stannous fluoride (SnF2) [P41212], (001) surface, d_slab = 6.3 Å by PBE -> conduction band minimum below the vacuum level 2.68 eV